{"compound": "hydroxylated monoclinic HfO2(001), with 7.6 bridging OH per nm²", "system": "surface Hf atom (bonded to 6 O, and to N of the adsorbate; 0.9 Å below the adsorbate-free surface's top heavy atom) beside the adsorbed product of the step O-H* + Hf(NMe2)4 → O-Hf(NMe2)3* + HNMe2, coverage 0.95 per nm²", "method": "HSE06 ΔSCF on r²SCAN+rVV10 geometries", "remark": "its lab check passed, but had no case like this; the product may have lower forms; less sure for a transition metal in a compound", "core-level Hf 4f7/2 binding-energy shift (relative to the substrate's own line) [eV]": -0.03}